Simulation summary

HSE06 hybrid DFT run on LiBa4Pa3S12 (space group #229) finished: theoretical E_gap with SO coupling = 2.49 eV
r2SCAN meta-GGA run on LaPd2Sb (space group #166) finished: ε′(633 nm) = -2.3, imaginary relative permittivity (2nk) at 633 nm = 8.3
r2SCAN meta-GGA run on C26H34Ag2N10O6 (space group #2) finished: r2SCAN E_g w/o SOC = 2.85 eV
r2SCAN meta-GGA run on CmRuCu (space group Imma) finished: average Bader charge of Cm = 1.13 e, average net Bader charge per Ru atom = -0.79 e, average net Bader charge per Cu atom = -0.35 e
r²SCAN+U run on Zn3Fe2(SeO3)6 (space group #14) finished: rigidity modulus = 27.0 GPa, elastic modulus = 69.5 GPa, Poisson's ratio (μ) = 0.28, mass density = 4.44 g/cc, B = 51.8 GPa, universal anisotropy index (5G_V/G_R + K_V/K_R − 6) = 0.65; vs expt.: Zn3Fe2(SeO3)6 (monoclinic): density = 4.46 g/cm³ (calculated from X-ray cell)
r2SCAN meta-GGA run on BaMg9In3 (space group C2/m) finished: average net Bader charge per Ba atom = 1.03 e, average net Bader charge per Mg atom = 0.91 e, average net Bader charge per In atom = -2.82 e
r2SCAN meta-GGA run on Pd8Ga2S (space group C2/m) finished: Im ε_inter at ħω = 0.5 eV = 64, Im ε_inter at ħω = 0.75 eV = 43, Im ε_inter at ħω = 1 eV = 30, Im ε_inter at ħω = 1.25 eV = 25, Im ε_inter at ħω = 1.5 eV = 24, Im ε_inter at ħω = 2 eV = 19
r2SCAN meta-GGA run on CeU3Pu2N6 (space group C2/m) finished: nearest-neighbour U–N distance = 2.37 angstrom, nearest-neighbour Pu–N distance = 2.54 angstrom, nearest-neighbour Ce–N distance = 2.57 angstrom
r2SCAN meta-GGA run on MgAg6In2 (space group #136) finished: ρλ along the worst axis = 12.1 ×10⁻¹⁶ Ω m²
r2SCAN meta-GGA run on TiO(SeO4) (space group #62) finished: effective hole mass parallel to b = 0.73 m_e, effective mass of holes in the c direction = 12 m_e, a-axis hole effective mass = 22 m_e
r2SCAN meta-GGA run on LaBiO3 (space group #148) finished: electron mass m* in the basal (ab) plane = 1.2 m_e, effective mass of electrons along the crystallographic c axis = 0.42 m_e
r2SCAN meta-GGA run on HfRh7As2 (space group #139) finished: average interband ε₂ between 800 and 2500 nm = 42
r2SCAN meta-GGA run on Ba4AuSi22 (space group #40) finished: DOS at E_F with SOC = 0.46 per eV per atom
r2SCAN meta-GGA run on La8In2Ga (space group #71) finished: density of states at the Fermi level = 1.09 per eV per atom
r²SCAN+rVV10 run on PtTe2 (space group P-3m1) finished: elastic tensor component C11 = 166 GPa, elastic tensor component C12 = 54.0 GPa, elastic tensor component C13 = 34.0 GPa, elastic tensor component C33 = 47.6 GPa, elastic tensor component C44 = 33.0 GPa, elastic tensor component C14 = -18.8 GPa
r2SCAN meta-GGA run on Sc2Ti2Sn2N (space group #139) finished: ρλ along the worst axis = 24.5 ×10⁻¹⁶ Ω m²
HSE06 hybrid DFT run on MnCrSbF6 (space group #15) finished: theoretical bandgap energy = 2.4 eV
r²SCAN+rVV10 run on Ba6P3N (space group R-3) finished: valence-band separation E_v1 − E_v2 = 0.03 eV
r²SCAN+rVV10 run on PdGeSeS2 (space group #12) finished: rigidity modulus = 13.1 GPa, elastic modulus = 34.1 GPa, Poisson's ratio (μ) = 0.30, mass density = 4.77 g/cc, B = 23.2 GPa, universal anisotropy index (5G_V/G_R + K_V/K_R − 6) = 5.4
r2SCAN meta-GGA run on B2 TiRh (space group #221) finished: average net Bader charge per Ti atom = 1.45 e, average net Bader charge per Rh atom = -1.45 e
r2SCAN meta-GGA run on YPtSi (space group #62) finished: elastic tensor component C11 = 200 GPa, elastic tensor component C12 = 77.9 GPa, elastic tensor component C13 = 92.1 GPa, elastic tensor component C22 = 255 GPa, elastic tensor component C23 = 127 GPa, elastic tensor component C33 = 224 GPa
r2SCAN meta-GGA run on Sc3Ru4Sn (space group #166) finished: Im ε_inter at ħω = 0.5 eV = 119, Im ε_inter at ħω = 0.75 eV = 58, Im ε_inter at ħω = 1 eV = 27, Im ε_inter at ħω = 1.25 eV = 16, Im ε_inter at ħω = 1.5 eV = 9.5, Im ε_inter at ħω = 2 eV = 13
r²SCAN+rVV10 run on C6H9BrN4O (space group P-1) finished: magnitude of C_Q(Br) = 48.6 MHz, Br NQR frequency ν_NQR (highest line) = 26.6 MHz
r²SCAN+rVV10 run on TaO2Cl (space group Cmcm) finished: avg. Bader vol. (Ta) = 9.4 Å³, avg. Bader vol. (O) = 12.9 Å³, avg. Bader vol. (Cl) = 27.8 Å³
r2SCAN meta-GGA run on Ti5AgSn3 (space group P63/mcm) finished: density of states at the Fermi level = 0.62 per eV per atom
r2SCAN meta-GGA run on NiIrCuGa (space group #47) finished: ε′(633 nm) = -4.8, imaginary relative permittivity (2nk) at 633 nm = 19
r2SCAN meta-GGA run on CuAuSe3 (space group #62) finished: incompressibility = 39 GPa
r²SCAN+rVV10 run on Rb3ZnCl6 (space group Cmc21) finished: density of states at the Fermi level = 0.056 per eV per atom
r2SCAN meta-GGA run on EuMgNi2Ge2 (space group #164) finished: average net Bader charge per Eu atom = 1.36 e, average net Bader charge per Mg atom = 1.60 e, average net Bader charge per Ni atom = -0.65 e, average net Bader charge per Ge atom = -0.83 e
r²SCAN+rVV10 run on Rb2HgPuCl6 (space group P-1) finished: magnetic moment at the Hg site = -0.03 μ_B, magnetic moment at the Pu site = 3.89 μ_B
r²SCAN+rVV10 run on BaAg2BiSb (space group P4/nmm) finished: magnitude of C_Q(Bi) = 624 MHz, Bi NQR frequency ν_NQR (highest line) = 104 MHz, Sb-site V_zz = 4.49 ×10²¹ V/m², asymmetry parameter η of the Sb EFG tensor = 0.00, magnitude of C_Q(Sb) = 58.9 MHz, Sb NQR frequency ν_NQR (highest line) = 17.7 MHz
r²SCAN+U run on α-NaMnO2 (space group C2/m) finished: ratio of bulk modulus to shear modulus = 1.50, v_l = 6.85 km/s, sound velocity v_T (shear mode) = 4.07 km/s, average elastic wave velocity v_m = 4.51 km/s, T_D = 607 K, lower limit of lattice thermal conductivity = 1.7 W m⁻¹ K⁻¹